Computed values

compound & symmetry & functional & remark & result \\
\hline
Cu2CoMnS4 & I-42m & r2SCAN meta-GGA & - & largest local moment 3.61 μ_B; volume magnetization μ0M 0.00 T; magnitude of the spin polarisation P at the Fermi energy 92 %; energy by which FM order is favored over the best competing order -39 meV per magnetic atom \\
manganic phosphate & Pnma, orthorhombic & r2SCAN+U+rVV10 & - & largest local moment 3.29 μ_B; volume magnetization μ0M 0.00 T; energy by which FM order is favored over the best competing order -12 meV per magnetic atom \\
CrPtAu & P4mm, tetragonal & DFT (PBE) & - & largest local moment 3.03 μ_B; volume magnetization μ0M 0.00 T; magnitude of the spin polarisation P at the Fermi energy 0.0 %; energy by which FM order is favored over the best competing order -425 meV per magnetic atom \\
Cs4AgHgO4 & Cmmm & r2SCAN meta-GGA & - & largest local moment 0.39 μ_B; volume magnetization μ0M 0.04 T; magnitude of the spin polarisation P at the Fermi energy 97 %; energy by which FM order is favored over the best competing order 0.0 meV per magnetic atom \\
GdOF & I4/m & r2SCAN meta-GGA & - & largest local moment 6.82 μ_B; volume magnetization μ0M 0.00 T; energy by which FM order is favored over the best competing order -2 meV per magnetic atom \\
Gd6PtAu2 & P-62m & DFT (PBE) & - & largest local moment 7.23 μ_B; volume magnetization μ0M 2.21 T; magnitude of the spin polarisation P at the Fermi energy 0.0 %; energy by which FM order is favored over the best competing order 19 meV per magnetic atom \\
terbium manganite & Pnma, orthorhombic & r2SCAN+U & 4f moments left out & largest local moment 3.35 μ_B; volume magnetization μ0M 0.82 T; energy by which FM order is favored over the best competing order 4 meV per magnetic atom \\
Gd3WO6Cl3 & P63/m & r2SCAN meta-GGA & the magnetic order is undecided & largest local moment 6.88 μ_B; volume magnetization μ0M 1.28 T; energy by which FM order is favored over the best competing order 0.0 meV per magnetic atom \\
VTcBr6 & P-31m & r2SCAN+U+rVV10 & - & largest local moment 2.57 μ_B; volume magnetization μ0M 0.30 T \\
BeCrF4 & C2/c & r2SCANh & - & largest local moment 3.06 μ_B; volume magnetization μ0M 0.57 T; energy by which FM order is favored over the best competing order 0.0 meV per magnetic atom \\
ScCr2B4 & Immm & r2SCAN meta-GGA & - & largest local moment 2.10 μ_B; volume magnetization μ0M 0.00 T; magnitude of the spin polarisation P at the Fermi energy 0.0 %; energy by which FM order is favored over the best competing order -99 meV per magnetic atom \\
KNiO2 & C2/m, monoclinic & r2SCAN+rVV10 & the magnetic order is undecided & largest local moment 0.85 μ_B; volume magnetization μ0M 0.25 T; energy by which FM order is favored over the best competing order 0.0 meV per magnetic atom \\